Simulation summary

Q: What does HSE06 give for In at the Pd position in PdAl₅ (space group I4/mcm, no. 140) (1 out of 8)?
A: The density of states within about 0.4 eV of the Fermi level is 0.215 states/eV per atom.

Q: What does rev-vdW-DF2 give for S at the N position (next to 4 Al, 1 Mo and 1 Zr) in ZrAlMoN₃ (space group I4mm, no. 107) (6.67% S doping)?
A: The density of states within about 0.4 eV of the Fermi level is 0.387 states/eV per atom.

Q: What does PBEsol give for W substituting for Co in TaCo2Al (space group Fm-3m) (1 in 16)?
A: The density of states within about 0.4 eV of the Fermi level is 0.570 states/eV per atom, the spin polarisation near the Fermi level is 7.84 %, the net spin moment of the cell is 12.54 μB and the largest spin moment on one atom is 1.014 μB.

Task: estimate the HSE06 result for a neutral Sn vacancy in Pd8AuSn6 (space group R-3) (30-atom cell).
Answer: density of states within about 0.4 eV of the Fermi level 0.338 states/eV per atom

Task: estimate the PBEsol result for Y₅Ni₂Te (space group Fmmm, no. 69) (remark: doubtful: it relaxed to a cell whose proportions differ from the given one's by over 8%).
Answer: density of states within about 0.4 eV of the Fermi level 1.014 states/eV per atom

Q: What does PBEsol give for Ti at the Zr position in MgZrAu₆ (space group C2/m, no. 12) (1 out of 4)?
A: The density of states within about 0.4 eV of the Fermi level is 0.386 states/eV per atom.

Task: estimate the HSE06 result for Sc at the Sn position in RhSn₂ (space group I4/mcm, no. 140) (1 out of 16).
Answer: density of states within about 0.4 eV of the Fermi level 0.297 states/eV per atom

Q: What does mBEEF give for TiRuSi (space group Pnma, no. 62)?
A: The density of states within about 0.4 eV of the Fermi level is 0.439 states/eV per atom.

Task: estimate the v2-sregTM result for a neutral Nb-on-Mo antisite in TiNbMo2N4 (space group P-6m2) (32-atom cell).
Answer: density of states within about 0.4 eV of the Fermi level 0.387 states/eV per atom

Task: estimate the HSE06 result for neutral Li on the Cd site in Rb₂LiCdF₆ (space group Fm-3m, no. 225) (40-atom simulation cell) (remark: doubtful: the average over energy may be far from the value at the Fermi level itself, and can even change the other way).
Answer: density of states within about 0.4 eV of the Fermi level 0.688 states/eV per atom

Q: What does SG4 give for Y8FeSb3Te3Se (space group R-3m)?
A: The density of states within about 0.4 eV of the Fermi level is 0.571 states/eV per atom.

Q: What does r2SCAN+SOC give for a neutral Pt vacancy (12-fold site) in Ba2CaPt7B2 (space group C2/m) (36-atom cell)?
A: The density of states within about 0.4 eV of the Fermi level is 0.263 states/eV per atom.

Task: estimate the PBEsol result for Nb₆Mo₅Al (space group Immm, no. 71).
Answer: density of states within about 0.4 eV of the Fermi level 0.646 states/eV per atom, shear modulus (Hill average) 79.95 GPa, Young's modulus (Hill average) 213.5 GPa, Poisson's ratio (Hill average) 0.335, longitudinal speed of sound in a polycrystal 5.984 km/s and transverse speed of sound in a polycrystal 2.979 km/s

Q: What does r2SCAN+rVV10 give for a neutral Ni monovacancy (site 1 of 3) in La₂Ni₄AuSb₃ (space group P-4m2, no. 115) (30-atom simulation cell)?
A: The density of states within about 0.4 eV of the Fermi level is 0.546 states/eV per atom.

Task: estimate the vdW-DF2 result for ordered NbWS₀.₅Te₃.₅ (space group P3m1, no. 156).
Answer: density of states within about 0.4 eV of the Fermi level 0.508 states/eV per atom

Task: estimate the HSE03 result for Ag₂CuAl (space group P2/m, no. 10).
Answer: density of states within about 0.4 eV of the Fermi level 0.245 states/eV per atom

Q: What does r2SCAN+SOC give for Pd at the Al position (site 2 of 2) in D022 titanium trialuminide (1 out of 27)?
A: The density of states within about 0.4 eV of the Fermi level is 0.505 states/eV per atom.

Q: What does PBEsol give for Pb at the Al position (next to 6 Al and 8 Fe) in Fe₂NiAl₃ (space group P4/mmm, no. 123) (1 out of 12)?
A: The density of states within about 0.4 eV of the Fermi level is 0.854 states/eV per atom, the spin polarisation near the Fermi level is -19.38 % and the largest spin moment on one atom is 0.234 μB.

Task: estimate the r2SCAN result for WMoSn (space group I4/mmm, no. 139).
Answer: density of states within about 0.4 eV of the Fermi level 0.355 states/eV per atom

Task: estimate the r2SCAN+rVV10 result for a neutral Hf-on-Ti antisite (site 2 of 3) in Hf2Ti3VN6 (space group Pm) (24-atom cell).
Answer: density of states within about 0.4 eV of the Fermi level 0.368 states/eV per atom, spin polarisation near the Fermi level 7.19 %, net spin moment of the cell 4.299 μB and largest spin moment on one atom 1.843 μB

Q: What does LDA give for Se at the S position (site 3 of 7) in ordered Hf₀.₅Zr₀.₅S₁.₇₅Te₀.₂₅ (space group Pm, no. 6) (1 out of 14)?
A: The density of states within about 0.4 eV of the Fermi level is 0.160 states/eV per atom.

Q: What does optB88-vdW give for Sc at the Zr position in Zr₂AuGe₂ (space group P4/mbm, no. 127) (1 out of 12)?
A: The density of states within about 0.4 eV of the Fermi level is 0.410 states/eV per atom.

Q: What does HSE12s give for MgY3Cu8 (space group Cm)?
A: The density of states within about 0.4 eV of the Fermi level is 0.479 states/eV per atom.

Q: What does rev-vdW-DF2 give for a neutral Mo monovacancy in TaMo₂CN₂ (space group P-6m2, no. 187) (24-atom simulation cell)?
A: The density of states within about 0.4 eV of the Fermi level is 0.304 states/eV per atom.

Task: estimate the LDA result for Bi substituting for Te (site 5 of 5) in Zr4SnSe5Te5 (space group P3m1) (1 in 15).
Answer: density of states within about 0.4 eV of the Fermi level 0.326 states/eV per atom

Task: estimate the MS-PBEl result for Ca₅TaN₄F₂ (space group Amm2, no. 38) (remark: doubtful: a missing or small moment may come from starting with too little spin, or none).
Answer: density of states within about 0.4 eV of the Fermi level 0.196 states/eV per atom

Q: What does HSE06 give for TiAlN (space group I-4m2, no. 119)?
A: The density of states within about 0.4 eV of the Fermi level is 0.379 states/eV per atom.

Q: What does HSE06 give for MnCoPd₂Ni₈ (space group P-1, no. 2)?
A: The density of states within about 0.4 eV of the Fermi level is 0.247 states/eV per atom, the spin polarisation near the Fermi level is -17.00 % and the largest spin moment on one atom is 3.961 μB.

Q: What does r2SCAN give for a neutral Ca monovacancy (site 1 of 2) in CaZnGe (space group P-6m2, no. 187) (36-atom simulation cell) (remark: doubtful: the average over energy may be far from the value at the Fermi level itself, and can even change the other way)?
A: The density of states within about 0.4 eV of the Fermi level is 0.274 states/eV per atom.

Task: estimate the r2SCAN+SOC result for W substituting for Ti (next to 8 Al and 4 Ti) in Ti3AgAl4 (space group P2/m) (8.33% W).
Answer: density of states within about 0.4 eV of the Fermi level 0.625 states/eV per atom

Q: What does OFR2 give for Ba₂NiO₄ (space group I4/mmm, no. 139)?
A: The density of states within about 0.4 eV of the Fermi level is 1.069 states/eV per atom.

Task: estimate the HLE17 result for a neutral Pt monovacancy (site 3 of 3) in La₂YPt₄Ga₃ (space group C222, no. 21) (30-atom simulation cell) (remark: doubtful: the average over energy may be far from the value at the Fermi level itself, and can even change the other way).
Answer: density of states within about 0.4 eV of the Fermi level 1.238 states/eV per atom